{"compound": "Fe3NiSi", "space_group": "P213", "method": "GGA-PBE", "E_f [eV/atom]": -0.26}
{"compound": "Fe₆SnGe₂Si₃", "space_group": "P3m1, no. 156", "method": "GGA-PBE", "E_f [eV/atom]": -0.20}